AM05 gives Zr3TiVAg (I4/mmm, no. 139) (remark: doubtful: it includes the strain energy of another functional's geometry) a mixing energy relative to Zr3Ti2Ag and Zr3V2Ag in the P4/mmm structure of 19.14 meV/atom.